Simulation summary

formula  theory  remark  result
Mo(110)/corundum-structured In$_2$O$_3$(0001) stack  r2SCAN+rVV10 with HSE06 band edges  -  n-type barrier height -1.29 eV
HoAs(100) on top of RuSi(100)  r2SCAN+rVV10 with HSE06 band edges  this method failed a lab check: a barrier's change between two metals on one substrate; 4f levels left out  n-type barrier height 0.43 eV; p-type barrier height 0.26 eV
hexagonal C(0001) on top of GeF$_2$(011)  r2SCAN+rVV10 with HSE06 band edges  this method failed a lab check: a barrier's change between two metals on one substrate  n-type barrier height 2.26 eV; p-type barrier height 2.88 eV
V$_3$Ge in contact with Ge(111)  r2SCAN with HSE06 band edges  -  n-type barrier height 0.58 eV; p-type barrier height 0.07 eV
ScPd$_2$Ga in contact with InAlAs$_2$(110)  r2SCAN with HSE06 band edges  this method failed its lab check  n-type barrier height 0.25 eV; p-type barrier height 1.11 eV
Ta in contact with Cd$_2$SeTe(110)  r2SCAN with HSE06 band edges  this method failed a lab check: a barrier's change between two contacts on one III–V crystal; this method failed a lab check: a barrier's change between two nitrides or other such compounds on Si or Ge  n-type barrier height -0.36 eV; p-type barrier height 1.45 eV
C2/m Ni3Sn4(001) on I-42m Cu2CdGeSe4(001)  r2SCAN+rVV10 with HSE06 band edges  this method failed a lab check: a barrier's change between two metals on one substrate  n-type barrier height 0.00 eV; p-type barrier height 0.83 eV
Ga$_{0.8}$B$_{0.2}$O$_{0.91}$N$_{0.39}$–GaN interface  r2SCAN with hybrid band edges  a learned potential made the glass; this method failed a lab check: barrier for electrons  conduction band offset E$_c$(insulator) − E$_c$(semiconductor) 0.966 eV